- ordered Sn0.1Si0.9 (space group #160): PET-MAD-S 1.6 (machine-learned potential) min. optical phonon freq. at Γ (imag. as negative) 56.14 1/cm